Computed values

r2SCAN+rVV10 predicts that a free-standing (010) film of 6 cation layers cut from monoclinic (P21/c) Hf0.5Zr0.5O2 (Hf and Zr in alternate planes, with 2 × (O added as a peroxide) on each face per 27 Å² cell) (remark: not checked against measurements) has a surface stress fxx (x along the 5.11 Å cell edge, tensile > 0) of -0.53 N/m, a surface stress component perpendicular to the 5.11 Å axis (positive in tension) of 4.38 N/m and an unsigned shear surface stress along the cell's 5.11 Å side of 1.15 N/m.